compound  symmetry  system  method  remark  highest zone-center phonon frequency [cm⁻¹]
tetragonal ZnIr₂B₂  #139  under biaxial strain of -2.4% in the (001) plane  PET-OMAD-S+D3(BJ) (machine-learned potential)  without LO-TO splitting  735